formula, space group, system, method, theoretical band gap [eV], experiment
PbSnS2, Pmc21, -, r²SCAN+rVV10, 0.99, PbSnS2 (Pnma): optical gap 1.05 eV
BaSrCdAs2, Cmc21, -, HSE, 1.21, -
ZrVAu, No. 129, P = 2.5 GPa, HSE, 0.00, -
Sc2GaN3, No. 164, -1% biaxial strain parallel to (0001), PBE0-1/3, 3.22, -